PBEsol run on MgSnBr6 (space group R-3) (remark: doubtful: it relaxed to a cell whose proportions differ from the given one's by over 8%) finished: mean electron effective mass = 0.35 m_e
SOGGA11 run on S2Se4Zr3 (space group R3) finished: mean electron effective mass = 0.55 m_e
optB88-vdW run on ordered HfSe1.25S0.75 (space group Pm) finished: mean electron effective mass = 0.41 m_e
r2SCAN+D3(BJ) run on ordered InTe0.5Se0.5 (space group P2/m) finished: mean electron effective mass = 0.12 m_e
r2SCAN run on Ga3S4Tl (space group I422) finished: mean electron effective mass = 0.35 m_e
PBEsol run on C3CoNP2Sr3 (space group Pm) finished: mean electron effective mass = 1.80 m_e
PBEsol run on Br3ClFrK2Rb (space group Pm) finished: mean electron effective mass = 0.37 m_e
r2SCAN run on Ba2GeO2Te2 (space group P21/m) finished: mean electron effective mass = 0.24 m_e
PBEsol run on AlGaTe3 (space group Cc) finished: mean electron effective mass = 0.21 m_e
HSE06 run on C3CoN3Sr3 (space group P63/m) finished: mean electron effective mass = 0.87 m_e
SCAN+rVV10 run on CsLiMgS2 (space group I-4m2) finished: mean electron effective mass = 0.46 m_e
r2SCAN+D3(BJ) run on TeAsCl (space group Cmc21) finished: mean electron effective mass = 0.21 m_e
PBEsol run on SiTe4Tl2Zn (space group I-42m) (remark: doubtful: the gap is so narrow that the bands may be inverted) finished: mean electron effective mass = 0.36 m_e
HSE06+D3 run on VPO5 (oxovanadium(V) phosphate) (space group P4/nmm), 2D form, 2 layers finished: mean electron effective mass = 1.98 m_e
r2SCAN run on Cl3FK2V (space group Immm) (remark: not the ground state; doubtful) finished: mean electron effective mass = 0.97 m_e
PBEsol run on AgInMg2S4 (space group Cm) finished: mean electron effective mass = 0.17 m_e